Simulation summary

MACE-MPA-0 (machine-learned potential) gives Ba2CaNbSe6 (space group C2/m) (remark: doubtful: it relaxed to a cell whose proportions differ from the given one's by over 8%; without LO-TO splitting) a highest phonon wavenumber at q = 0 (without LO–TO splitting) of 211 1/cm.